Simulation summary

K2Pb2PSb (P3m1) was studied in rev-vdW-DF2, where its hole effective mass (harmonic mean over directions) equals 0.269 m₀, its shear modulus (VRH average) equals 12.35 GPa, its E_Hill equals 30.99 GPa, its elastic tensor component C11 equals 41.64 GPa and its elastic tensor component C12 equals 13.97 GPa.
ordered In0.5Ga0.5N (P63mc) (under an applied pressure of 2 GPa) was studied in DFT-PBEsol (remark: doubtful: the gap is so narrow that the bands may be inverted), where its hole effective mass (harmonic mean over directions) equals 0.693 m₀.
MgCdGe2O4 (R3m) was studied in vdW-DF-C09, where its hole effective mass (harmonic mean over directions) equals 1.139 m₀.
Within vdW-DF-cx, SnZnO2 (P4mm) is found to have a hole effective mass (harmonic mean over directions) of 1.033 m₀.
La3NbO7 (Cmcm) (+2.4% [100] uniaxial strain, lateral dimensions fixed) was studied in DFT-PBEsol, where its hole effective mass (harmonic mean over directions) equals 2.000 m₀.
Tl2MgZnH6 (Fm-3m) (+1.6% biaxial strain in the (110) plane) was studied in DFT-PBE (remark: doubtful), where its hole effective mass (harmonic mean over directions) equals 0.668 m₀.
Within DFT-PBEsol, AgHgPS3 (Cc) is found to have a hole effective mass (harmonic mean over directions) of 1.174 m₀.
Within DFT (LDA), SnGeSi2O8 (P1) is found to have a hole effective mass (harmonic mean over directions) of 2.497 m₀.
Cu2HOI (Pnma) was studied in PBE+D3(BJ) (remark: doubtful), where its hole effective mass (harmonic mean over directions) equals 1.180 m₀.
NaCuCl2 (R-3m) was studied in r2SCAN+rVV10 (remark: doubtful), where its hole effective mass (harmonic mean over directions) equals 3.586 m₀.
Within DFT-PBE, Sr2ScNbO6 (Pmm2) (remark: doubtful) is found to have a hole effective mass (harmonic mean over directions) of 1.528 m₀.
Within DFT-PBEsol, K2Cu2SeTe (P4mm) (remark: doubtful) is found to have a hole effective mass (harmonic mean over directions) of 0.268 m₀.
elpasolite Rb2KFeF6 was studied in DFT-PBE (remark: doubtful), where its hole effective mass (harmonic mean over directions) equals 3.141 m₀.
Within SCAN, YIn2AlO6 (R3) (uniaxial strain ∥ [0001]: -0.8%) is found to have a hole effective mass (harmonic mean over directions) of 1.966 m₀, a strain-induced change in total energy of 0.577 meV atom⁻¹ and an applied uniaxial stress (σ > 0 for tension) of -1.611 GPa.
scandium orthoaluminate (R3c) was studied in RPBE, where its hole effective mass (harmonic mean over directions) equals 1.143 m₀.
Within DFT-PBEsol, 3R beta-CuCNS (R3m) is found to have a hole effective mass (harmonic mean over directions) of 0.642 m₀.
Sc2TaVO8 (I-4) was studied in r2SCAN+rVV10, where its hole effective mass (harmonic mean over directions) equals 2.169 m₀.
ordered W0.75Mo0.25S2 (Pmm2) (-0.5% (010) biaxial strain) was studied in GFN1-xTB (tight binding), where its hole effective mass (harmonic mean over directions) equals 0.767 m₀, its strain-induced change in total energy equals 0.601 meV atom⁻¹ and its ⟨σ∥⟩ (tension positive) equals -1.143 GPa.
HfSnSi2O8 (P2) (+1% (010) biaxial strain) was studied in DFT-PBE (remark: doubtful), where its hole effective mass (harmonic mean over directions) equals 2.732 m₀.
Within rVV10, CoBr2 (P-3m1) is found to have a hole effective mass (harmonic mean over directions) of 0.795 m₀ and a maximum local spin moment of 2.467 μB. Experiment gives CoBr2 (P-3m1) an ordered moment of 2.8 μB (hexagonal, for Co, neutron diffraction).
Ga2S2Te (I41md) (+3.6% biaxial strain in the (001) plane, other dimensions held) was studied in DFT (LDA) (remark: doubtful), where its hole effective mass (harmonic mean over directions) equals 1.824 m₀.
Within GLLB-SC, SbI3 (R-3) (on the lattice of AsI3) is found to have a hole effective mass (harmonic mean over directions) of 1.177 m₀.
ordered GaSe0.5S0.5 (P63mc) (-0.5% (0001) biaxial strain) was studied in PBE+D3(BJ), where its hole effective mass (harmonic mean over directions) equals 0.331 m₀, its strain-induced change in total energy equals 0.560 meV atom⁻¹ and its ⟨σ∥⟩ (tension positive) equals -0.618 GPa.
wurtzite GaN (P63mc) was studied in DFT-PBE, where its hole effective mass (harmonic mean over directions) equals 0.381 m₀. In experiments on it, the hole mass is 0.8 m_e (hexagonal, 300 K).
Hf2N2S (P63/mmc) (-3% (0001) biaxial strain) was studied in RPBE, where its hole effective mass (harmonic mean over directions) equals 0.433 m₀.
brownmillerite-type Sr2In2O5 (uniaxial strain ∥ [100]: -0.8%) was studied in DFT-PBEsol (remark: doubtful), where its hole effective mass (harmonic mean over directions) equals 0.758 m₀.
YInGaN3 (C2/m) was studied in DFT-r2SCAN, where its hole effective mass (harmonic mean over directions) equals 0.680 m₀.
tantalum(V) oxide (Pmm2) (applied [001]–[100] shear of +2.25%) was studied in DFT-r2SCAN, where its hole effective mass (harmonic mean over directions) equals 1.812 m₀, its strain-induced change in total energy equals 1.504 meV atom⁻¹ and its shear stress equals 1.718 GPa.
ordered Mg0.5Zn0.5Se (R-3m) (uniaxial strain ∥ [0001]: +2%) was studied in DFT-r2SCAN, where its hole effective mass (harmonic mean over directions) equals 0.593 m₀, its strain-induced change in total energy equals 2.815 meV atom⁻¹ and its applied uniaxial stress (σ > 0 for tension) equals 2.426 GPa.
ordered Ge0.9Si0.1 (Imm2) was studied in DFT-PBEsol (remark: doubtful: the gap is so narrow that the bands may be inverted), where its hole effective mass (harmonic mean over directions) equals 0.036 m₀.
Within DFT-r2SCAN, B3Sb2As (Imm2) is found to have a hole effective mass (harmonic mean over directions) of 0.206 m₀.
Mg2ZnO3 (Immm) was studied in DFT-PBE (remark: doubtful), where its hole effective mass (harmonic mean over directions) equals 2.332 m₀.